| crystal | symmetry | theory | result |
|---|---|---|---|
| Th2PoTe | Fm-3m, #225 | r2SCAN | formation energy -1.1 eV/atom |
| BiTeI | R-3m, #166 | rev-vdW-DF2 | volume 38 Å³/atom |
| HI | P42/n, #86 | r2SCAN+rVV10 | formation energy 0.0 eV/atom |
| AgBi2S3Cl | P21/m, #11 | r2SCAN+rVV10 | formation energy -0.6 eV/atom |
| LuZnGa3 | I-4m2, #119 | r2SCAN | density 8.34 g/cm³; energy above competing phases 72 meV/atom; cohesive energy 3.21 eV/atom; states at Fermi level 0.30 per eV per atom |
| CsSnF3 | Cc, #9 | r2SCAN+rVV10 | net magnetic moment 0.0 μB/atom |
| Cu2ZrSI4 | I4/m | derived from perturbation theory for the dielectric response (r2SCAN) | largest principal refractive index 3.08; largest principal Born charge of Zr 11.24 e |
| Sc3BN | I4mm, #107 | isotropic Eliashberg theory in PBEsol | superconducting temperature by isotropic Eliashberg theory 5.9 K |